First-principles data

crystal, symmetry, theory, result
Bi3SiS6, Cmc2_1, r2SCAN+rVV10, average Bi Bader charge 1.31 e; average Si Bader charge 2.65 e; average S Bader charge -1.09 e
Zr4Ir3Pt, Pm, r2SCAN, average Zr Bader charge 1.73 e; average Ir Bader charge -1.75 e; average Pt Bader charge -1.65 e